Simulation summary

α-cristobalite SiO2(101) with 4.9 single Si-OH groups per nm², reaction O-Zr(NMe2)3* + H → O-Zr(NMe2)2* + HNMe2 (ligand's removal by a hydrogen atom; following O-H* + Zr(NMe2)4 → O-Zr(NMe2)3* + HNMe2; the grafted Zr is bonded to one O and one OH of the surface), periodic surface cell, 1.63 nm²; HSE06-D3(BJ)//r2SCAN+rVV10 (remark: not checked against measurements; a lower path may exist); transition-state energy (relative to the separated reactants) -0.30 eV
bare TiN(100), reaction Mo(NtBu)2(NMe2)2 → Mo(NtBu)2(NMe2)* + NMe2* (Mo(NtBu)2(NMe2)2 = bis(tert-butylimido)bis(dimethylamido)molybdenum) at a full inhibitor layer of trimethoxy(propyl)silane (bound by Si(nPr)(OMe)3 → SiC5H13O2* + CH3O*; 1.7 per nm²), less one molecule per cell,, 1.78 nm² cell; rev-vdW-DF2//r2SCAN+rVV10 (remark: not checked against measurements; from a constrained structure, not a true saddle); transition-state energy (relative to the separated reactants) 1.06 eV; activation barrier (from the adsorbed state) 1.44 eV; shift of the transition-state energy by the inhibitor (inhibited less uninhibited surface, each at its best site) 3.24 eV
a-HfO2 slab with 6.7 surface OH per nm², reaction O-H* + Hf(MeCp)2Me2 → O-Hf(MeCp)2Me* + CH4 (Hf(MeCp)2Me2 = dimethylbis(methylcyclopentadienyl)hafnium) at a full inhibitor layer of (dimethylamino)trimethylsilane (bound by SiMe3(NMe2) + H* → SiC3H9* + C2H7N; 2.5 per nm²), simulation cell cross-section 1.19 nm²; r2SCAN+rVV10 (remark: not checked against measurements; a surface atom is drawn up, over an unknown barrier; an unconfirmed saddle; one patch of a glass that a learned potential made); transition-state energy (relative to the separated reactants) 1.68 eV; activation barrier (from the adsorbed state) 2.42 eV; shift of the transition-state energy by the inhibitor (inhibited less uninhibited surface, each at its best site) 2.19 eV
bare Ru(0001), reaction MoCl5 → MoCl4* + Cl* at a full inhibitor layer of butanethiol (bound by BuSH → C4H9S* + ½ H2; 5.7 per nm²), 1.57 nm² cell; r2SCAN+rVV10 (remark: not checked against measurements; the inhibitors move aside, over an unknown barrier; the top may be a constrained point on the way into the layer); transition-state energy (relative to the separated reactants) 0.31 eV; shift of the transition-state energy by the inhibitor (inhibited less uninhibited surface, each at its best site) 6.13 eV
amorphous Si3N4 with 4.3 NH2 and 4.3 NH per 100 Å² of surface, reaction [CH3O3S]* + Ru(EtCp)2 → EtCp* + [CH3O3S]Ru(EtCp) (Ru(EtCp)2 = bis(ethylcyclopentadienyl)ruthenium) at a full inhibitor layer of methanesulfonic acid (bound by MeSO3H + NH2* → CH3SO3* + NH3; 3.4 per nm²), less one molecule per cell,, simulation cell cross-section 1.16 nm²; rev-vdW-DF2//r2SCAN+rVV10 (remark: not checked against measurements; from a constrained structure, not a true saddle; its edge-sharing tetrahedra may be unusually reactive; one patch of a glass that a learned potential made; the slab has a lower form); transition-state energy (relative to the separated reactants) 4.46 eV; activation barrier (from the adsorbed state) 5.24 eV
amorphous Al2O3 with 7.2 OH per nm², reaction O-H* + MoO2Cl2 → O-MoO2Cl* + HCl at a full inhibitor layer of isopropanol (bound by iPrOH + OH* → C3H7O* + H2O; 3.6 per nm²), 1.11 nm² cell; ωB97M-V//r2SCAN+rVV10 (remark: not checked against measurements; one patch of a glass that a learned potential made; the slab has a lower form); transition-state energy (relative to the separated reactants) 0.03 eV; activation barrier (from the adsorbed state) 0.69 eV; reaction energy (from the separated reactants to the adsorbed products) -0.18 eV; reaction energy (from the separated reactants to the separated products) 0.00 eV
clean Cu(111) surface, reaction [C6H4N3]* + Hf(NMe2)4 → NMe2* + [C6H4N3]Hf(NMe2)3* (Hf(NMe2)4 = tetrakis(dimethylamido)hafnium) at a full inhibitor layer of benzotriazole (bound by benzotriazole → C6H4N3* + ½ H2; 4.7 per nm²), less one molecule per cell,, simulation cell cross-section 1.48 nm²; optB88-vdW//r2SCAN+rVV10 (remark: not checked against measurements; an unconfirmed saddle); transition-state energy (relative to the separated reactants) 1.16 eV; activation barrier (from the adsorbed state) 2.05 eV
bare W(110), reaction [C4H10O3P]H* + HfCl4 → [C4H10O3P]HfCl3* + HCl at a full inhibitor layer of butylphosphonic acid (bound by BuPO3H2 → PC4H10O3* + ½ H2; 5.4 per nm²), 1.48 nm² cell; r2SCAN+rVV10 (remark: not checked against measurements; from a constrained structure, not a true saddle); transition-state energy (relative to the separated reactants) 2.63 eV; activation barrier (from the adsorbed state) 3.09 eV
clean Mo(110) surface, reaction MoO2Cl2 → MoO2Cl* + Cl* at a full inhibitor layer of aniline (bound by aniline → C6H6N* + ½ H2; 2.6 per nm²), less one molecule per cell,, simulation cell cross-section 1.54 nm²; r2SCAN+rVV10 (remark: not checked against measurements); transition-state energy (relative to the separated reactants) -5.55 eV; activation barrier (from the adsorbed state) 0.11 eV; reaction energy (from the separated reactants to the adsorbed products) -5.62 eV